Calculated properties

compound & symmetry & system & theory & remark & highest optical phonon frequency at Γ [1/cm] \\
\hline
monoclinic cadmium hafnium oxide (Cd₂HfO₄) & C2/m, #12 & +2.25% biaxial strain parallel to (001) & PBEsol & without LO-TO splitting & 662 \\